BaSnO3 (R-3) / PBEsol / formation energy from the elements: -2.22 eV/atom
NbW₃S₇Se (P3m1, No. 156), neutral S monovacancy (V_S) (site 3 of 7), 36-site supercell / rev-vdW-DF2 / density of electronic states g(E) within roughly 0.4 eV on either side of the Fermi level: 0.236 states/eV per atom
CsRb4Br5 (Immm) / PBEsol / bulk modulus B: 14 GPa
V₂Se₃ (C2/m, No. 12), atomically thin sheet, 2L / rVV10 (remark: doubtful: the average over energy may be far from the value at the Fermi level itself, and can even change the other way) / density of electronic states g(E) within roughly 0.2 eV on either side of the Fermi level: 0.485 states/eV per atom